Calculated properties

crystal; symmetry; functional; electronic DOS in a window of about ±0.4 eV centered on the Fermi energy [states/eV per atom]
Au2Ni3Sn2; R-3m; r²SCAN+rVV10; 0.462